First-principles data

DFT-PBEsol predicts that the neutral antimony vacancy (VSb) (5-fold site) in LaPd$_2$Sb$_2$ [P4/nmm, No. 129] (30 atoms per supercell) has an average outward displacement of the defect's nearest neighbors of -0.633 angstrom and a largest atomic shift in the host crystal of 1.519 angstrom.
DFT-PBEsol predicts that the neutral gallium vacancy (VGa) in Al$_3$GaN$_4$ [Pm$\bar{3}$m, No. 221] (32 atoms per supercell) has an average outward displacement of the defect's nearest neighbors of 0.062 angstrom and a largest atomic shift in the host crystal of 0.062 angstrom.
DFT (LDA) gives a neutral nickel antisite on the titanium site (NiTi) in Ni$_5$Ti [F$\bar{4}$3m, No. 216] (24 atoms per supercell) an average outward displacement of the defect's nearest neighbors of -0.006 angstrom and a largest atomic shift in the host crystal of 0.008 angstrom.
DFT-PBE gives the neutral nitrogen vacancy (VN) (next to 2 Mo and 4 W) in MoN$_2$W [Pmm2, No. 25] (32 atoms per supercell) an average outward displacement of the defect's nearest neighbors of -0.025 angstrom and a largest atomic shift in the host crystal of 0.057 angstrom.